First-principles data

When a P_{Se} center (site 2 of 6) in HfZrTaSe6 [P3m1] (1 in 24) is calculated with HSE06+D3(BJ), the DOS within ~0.4 eV of EF is 0.230 states/eV per atom.